{"formula": "C14H8N2Se3", "sg": "Pca21", "case": "at 2 GPa", "xc": "HSE06+D3", "electron effective mass [m_0]": 2.48}
{"formula": "PdPtB", "sg": "P2/m", "case": "+1.5% biaxial strain in the (001) plane", "xc": "HSE06", "computed bandgap [eV]": 0.00}
{"formula": "Pd9SnPb2", "sg": "P-3m1", "xc": "PET-OMat-S (machine-learned potential)", "volume per atom [Å^3/atom]": 17.1}
{"formula": "RbNa2Bi", "sg": "Cmcm", "xc": "MACE-MPA-0 (machine-learned potential)", "Debye characteristic temperature from elastic data [K]": 125.0}
{"formula": "FeCo3Si2", "sg": "C2/m", "xc": "HSE06", "remark": "doubtful", "enthalpy of formation [eV/atom]": -0.51}
{"formula": "C12H10CuN12", "sg": "P-1", "xc": "LDA", "maximum local spin moment [μB]": 0.550}
{"formula": "MoRh4", "sg": "I4/mmm", "xc": "TM", "remark": "doubtful", "density of states within about 0.2 eV of the Fermi energy [states/eV per atom]": 1.102}
{"formula": "La2NAs", "sg": "P4/mmm", "xc": "PBEsol", "volume per atom [Å^3/atom]": 23.8}